Calculated properties

PBEsol + harmonic transition-state theory on rescaled r2SCAN geometries and vibrations predicts that migration of the P interstitial in trimolybdenum silicide [Pm$\bar{3}$n, cubic] (remark: not checked against measurements; most of the impurity would be trapped at vacancies, so a measured diffusivity would be lower) has a log10 diffusivity (m²/s, T = 100 °C) of -8.8, a log10 diffusivity (m²/s, T = 400 °C) of -8.2, a log10 diffusivity (m²/s, T = 800 °C) of -7.9, an Arrhenius activation energy E$_{a}$ of diffusion at 400 °C of 0.10 eV and a log10 of the diffusion pre-exponential factor D$_{0}$ (m²/s) at 400 °C of -7.4. r²SCAN gives BP (F-43m) with Si on 1.56% of the P sites (6.7×10²⁰ cm⁻³) (periodic array of neutral dopants, at the undoped r2SCAN lattice, no spin-orbit coupling) (remark: the same calculation in HSE06 missed its lab check) a theoretical bandgap shift of the undoped host with the same number of holes and a uniform compensating background of 0.010 eV, a m*$_{h}$,opt of the undoped host at matched carrier density with jellium compensation of 0.395 m₀ and an unscreened plasma energy of the undoped host at the same hole concentration with a jellium background of 1.53 eV. r2SCAN+rVV10 gives initially bare Ru(10-10), after adsorbing 1.1 Cl per nm² (0.92 nm² cell) (remark: its electronic state is in doubt; r2SCAN+rVV10's magnetism here may be an artefact) a total number of ruptured back bonds in the cell of 0. HSE06 + one-dimensional multiphonon theory gives C on O's site in wurtzite ZnO [P63mc] (net spin 2 μB at charge 0 and 1 μB at charge -1) (remark: such values missed their lab check badly, and real capture can be far faster) a direct non-radiative multiphonon capture cross-section for electrons at 300 K, defect initially in charge state 0 of 7.9e-18 cm², a direct non-radiative multiphonon capture cross-section for electrons at 150 K, defect initially in charge state 0 of 6.1e-18 cm², a direct non-radiative multiphonon capture cross-section for electrons at 450 K, defect initially in charge state 0 of 8.5e-18 cm², a direct multiphonon electron capture coefficient at 300 K for the defect in charge state 0 of 1.9e-10 cm³/s and an E$_{a}$ of the electron capture cross section around 300 K, defect initially in charge state 0 of 0.01 eV.